Calculated properties

When the Mn_Mo + C_i defect complex in Mo (Im-3m) (108-site supercell, 2.13 Å apart, sharing 4 host neighbours, C beside 5 Mo) is calculated with r²SCAN (remark: not checked against measurements; the functionals find different magnetic states; this functional magnetizes the host in some of these cells, perhaps spuriously; the interaction reaches far, so further shells and periodic images may matter), the binding energy of the complex (positive if association is favoured) is 0.086 eV. We ran RPBE on rescaled r2SCAN geometries on the interstitial-substitutional C-P pair (P on the Ru site) in Ru (P63/mmc) (96-site supercell, 4.55 Å apart, sharing 1 host neighbour, C beside 6 Ru) (remark: not checked against measurements; the interaction reaches far, so further shells and periodic images may matter) and found that its binding energy of the complex (positive if association is favoured) is 0.152 eV.